hydroxylated monoclinic ZrO2(001), with 7.5 bridging OH per nm², etch step *Zr + *OH + HF(g) + HF(g) → *Zr-F + HF(g) + H2O(g) (HF turning OH into H2O, with a second HF as the proton's relay), 1.07 nm² cell / r²SCAN+rVV10 / product Zr-F bond length (new bond): 1.98 Å